Simulation summary

Within r2SCAN+rVV10, the reaction MoCl5 → MoCl4* + Cl* at a full inhibitor layer of trimethoxy(phenyl)silane (bound by SiPh(OMe)3 → SiC8H11O2* + CH3O*; 1.1 per nm²), less one molecule per cell, on clean TiN(100) (1.78 nm² cell) is found to have a partial charge of the reacting Ti atom at the transition state from Bader analysis of 1.93 e, a partial charge of the reacting Mo atom at the transition state from Bader analysis of 1.35 e and a partial charge of the reacting Cl atom at the transition state from Bader analysis of -0.70 e.